Sr4Sb2O (I4mm) by DFT (PBEsol) (remark: doubtful) -> average ε∞ 8.687, n_avg (long-wavelength limit, mean over directions) 2.947
Ba4SrO5 (I4/m), under +2.25% shear between [110] and [001] by AK13 -> average ε∞ 3.648, n_avg (long-wavelength limit, mean over directions) 1.910
Sr2ZnO3 (Immm) by DFT (PBEsol) (remark: doubtful) -> average ε∞ 4.530, n_avg (long-wavelength limit, mean over directions) 2.128
Y4Te3Se2S2 (C2) by r2SCAN+D3(BJ)-ATM -> average ε∞ 7.445, n_avg (long-wavelength limit, mean over directions) 2.729